Computed values

HSE06 predicts that Sn2(SO4)F2 in P2 has a computed energy band gap of 3.64 eV.
PBE predicts that Y6C3I7 in Cm, No. 8 has an average volume per atom of 30.1 A^3/atom.
r2SCAN+rVV10 gives LaThN2Br in P2/m, No. 10 an average volume per atom of 21.7 A^3/atom.
r2SCAN predicts that Rb2Zn3GaP4 (rubidium zinc gallium phosphide) in C222, No. 21 has an average volume per atom of 22.8 A^3/atom.
r2SCAN+rVV10 gives vacancy-ordered double perovskite thallium zirconium chloride an average volume per atom of 27.1 A^3/atom.
DD-r2SCANH with spin-orbit coupling gives LuCuS2 (lutetium copper sulfide) in P21/c, No. 14 a computed energy band gap of 2.41 eV.
r2SCAN gives orthorhombic bismuth tantalate a shear modulus of 49 GPa and a Young's modulus of 127 GPa.
r2SCAN gives the Sr-Mg-In compound Sr2Mg3In in P63/mmc, No. 194 an average volume per atom of 29.8 A^3/atom.
r2SCAN+rVV10 gives LuTiO3I in C2/m, No. 12 (remark: without LO-TO splitting) a maximum zone-center phonon frequency (no LO-TO splitting) of 785 1/cm.
r2SCAN gives LaFe4Sb12 in Im-3 a formation energy of -0.14 eV/atom.
r2SCAN predicts that CsGaO2 (cesium gallium oxide) in I-42d, No. 122 has a formation energy of -1.98 eV/atom.
r2SCAN gives thorium germanate (ThGeO4) in P-43m, No. 215 a total magnetic moment per atom of 0.00 μB/atom.
PBE0 predicts that Na2CaZrO4 (sodium calcium zirconium oxide) in P1, No. 1 has an average volume per atom of 12.9 A^3/atom.
HSE06+D3 predicts that stibioclaudetite (SbAsO3) has a static εr of 9.3.
r2SCAN predicts that RbPt4Si3 (rubidium platinum silicide) in P4/mmm, No. 123 has a density ρ of 9.81 g cm⁻³, a decomposition energy (negative if stable) of 110 meV atom⁻¹, a cohesive energy of 5.28 eV/atom and a D(EF) of 0.31 per eV per atom.
HSE06 predicts that CaHg2B6O12 in C2, No. 5 has a formation energy of -2.19 eV/atom.